Calculated properties

Calculations on PbSnGe2Se4 [Pm] with rVV10 (remark: doubtful: the cell and its end members may not have kept one structure) yield a ΔH_mix relative to SnGeSe2 (Pmn21) and PbGeSe2 (Pmn21) of 8.524 meV/atom. Calculations on ordered Si0.5Ge0.5 [Imm2] with PBE yield a computed bandgap of 0.25 eV. When Si0.5Ge0.5 (alloy, amorphous) is measured, the optical gap is 1.43 eV (film, hydrogenated a-Si,Ge:H, about 50 at.% Ge, magnetron sputtered, Tauc plot). With GLLB-SC, we obtain for a 2D sheet of ordered PtSe0.25S0.75Te a harmonic mean of the directional hole effective masses of 1.022 m_0. Calculations on Pb on the Cu site in AlCu [P-6m2] (1 out of 18) with r2SCAN yield a mean density of states in a window of roughly ±0.4 eV centred on EF of 0.306 states/eV per atom.